DFT results

α-Al$_2$O$_3$ (R-3c), C-on-O substitution (C$_{O}$), neutral defect with 2 unpaired electrons by DFT-PBEsol -> separation between the carbon atom and each of its 2 nearest aluminum atoms 1.93 angstrom, k$_{stretch}$(C–Al) for the 2 nearest Al atoms 11.3 eV/Å², C–Al distance (3rd to 4th nearest Al atoms) 2.08 angstrom, spring constant for stretching between carbon and the 3rd to 4th closest aluminum atoms 4.2 eV/Å²